First-principles data

crystal; space group; case; functional; result
MnFe4Co4Ni; P4mm; -3% uniaxial strain along [110]; GAM; "density of states within about 0.2 eV of the Fermi level 1.031 states/eV per atom; spin polarisation near the Fermi level -63.17 %; largest spin moment on one atom 3.020 μB"
Mo2S6Ta; C2/m; -; r2SCAN+rVV10; density of states within about 0.2 eV of the Fermi level 0.169 states/eV per atom